[PET-OMat-S (machine-learned potential)] PtNiGeSi [Pm], +2% biaxial strain in the (010) plane: energy relative to the unstrained cell = 5.043 meV/atom, mean in-plane stress, positive in tension = 2.625 GPa
[PBEsol] LuScSi2O7 [C2], +1.8% shear strain between [010] and [001]: energy relative to the unstrained cell = 0.881 meV/atom, shear stress = 1.313 GPa
[PBE] SnMgSiO5 [No. 38], +0.8% uniaxial strain along [001]: energy relative to the unstrained cell = 0.421 meV/atom, uniaxial stress, positive in tension = 1.522 GPa
[MACE-MPA-0 (machine-learned potential)] In2GaAlO6 [Cm], +2.4% uniaxial strain along [100], other dimensions held: energy relative to the unstrained cell = 3.723 meV/atom, uniaxial stress, positive in tension = 3.991 GPa
[PET-OMat-S (machine-learned potential)] HfZrSi2O8 [I-4m2], -0.8% uniaxial strain along [100]: energy relative to the unstrained cell = 0.748 meV/atom, uniaxial stress, positive in tension = -2.773 GPa
[PET-OMat-S (machine-learned potential)] ordered In0.75Ga0.25N [No. 156], +0.5% biaxial strain in the (0001) plane: energy relative to the unstrained cell = 0.574 meV/atom, mean in-plane stress, positive in tension = 1.218 GPa
[PBEsol] Y2GeSiO7 [No. 8], +2% biaxial strain in the (001) plane, other dimensions held: energy relative to the unstrained cell = 9.634 meV/atom, mean in-plane stress, positive in tension = 5.838 GPa
[GFN1-xTB (tight binding)] CuPt-ordered Ga0.5Al0.5As, +1.5% uniaxial strain along [1-100]: energy relative to the unstrained cell = 1.232 meV/atom, uniaxial stress, positive in tension = 1.158 GPa
[r2SCAN] AlGaN2 [P3m1], -3% biaxial strain in the (11-20) plane, other dimensions held: energy relative to the unstrained cell = 31.74 meV/atom, mean in-plane stress, positive in tension = -16.43 GPa
[MACE-MPA-0 (machine-learned potential)] Mn5C2 [No. 15], +3% biaxial strain in the (001) plane: energy relative to the unstrained cell = 17.14 meV/atom, mean in-plane stress, positive in tension = 9.661 GPa
[GFN1-xTB (tight binding)] anatase titanium dioxide, -1% biaxial strain in the (100) plane: energy relative to the unstrained cell = 0.784 meV/atom, mean in-plane stress, positive in tension = -1.286 GPa
[optB88-vdW] inverse perovskite lithium barium fluoride, +4.5% shear strain between [110] and [001]: energy relative to the unstrained cell = 4.361 meV/atom, shear stress = 2.309 GPa
[HSE06] ordered Cd0.25Zn0.75O [No. 6], +1.5% biaxial strain in the (001) plane (remark: doubtful: it includes the strain energy of another functional's geometry): energy relative to the unstrained cell = 8.744 meV/atom
[SevenNet-l3i5 (machine-learned potential)] paraelectric lithium tantalate, -0.75% uniaxial strain along [1-100]: energy relative to the unstrained cell = 0.418 meV/atom, uniaxial stress, positive in tension = -1.624 GPa
[r2SCAN] D019 GaTi3, -1.5% biaxial strain in the (0001) plane: energy relative to the unstrained cell = 6.264 meV/atom, mean in-plane stress, positive in tension = -4.240 GPa
[SevenNet-l3i5 (machine-learned potential)] Ga4P3N [No. 8], +1.2% biaxial strain in the (010) plane: energy relative to the unstrained cell = 2.333 meV/atom, mean in-plane stress, positive in tension = 1.676 GPa
[PBEsol] Sn2Ag3Au3 [No. 6], +4.5% shear strain between [001] and [010]: energy relative to the unstrained cell = 0.251 meV/atom, shear stress = 0.087 GPa
[PBE] GeSiN2O [No. 8], -1.5% uniaxial strain along [010]: energy relative to the unstrained cell = 2.046 meV/atom, uniaxial stress, positive in tension = -3.154 GPa
[PBEsol] ordered Ge0.9375Si0.0625 [No. 6], -4.5% uniaxial strain along [010], other dimensions held (remark: doubtful): energy relative to the unstrained cell = 21.04 meV/atom
[LDA] PbSiGe2 [P3m1], -1.5% biaxial strain in the (0001) plane (remark: doubtful: it includes the strain energy of another functional's geometry): energy relative to the unstrained cell = -7.370 meV/atom
[PBEsol] Sr2NbTiO6 [P4/mmm], +3% biaxial strain in the (110) plane: energy relative to the unstrained cell = 21.56 meV/atom, mean in-plane stress, positive in tension = 9.075 GPa
[PET-OMat-S (machine-learned potential)] B1 iron(II) oxide, +2% biaxial strain in the (001) plane: energy relative to the unstrained cell = -4.572 meV/atom, mean in-plane stress, positive in tension = -1.950 GPa
[SevenNet-l3i5 (machine-learned potential)] MoW6N7 [No. 8], +1% uniaxial strain along [010], other dimensions held: energy relative to the unstrained cell = 1.632 meV/atom, uniaxial stress, positive in tension = 4.950 GPa
[PBEsol] MoNb3O8 [No. 65], -2% biaxial strain in the (100) plane (remark: doubtful): energy relative to the unstrained cell = 19.28 meV/atom, mean in-plane stress, positive in tension = -13.68 GPa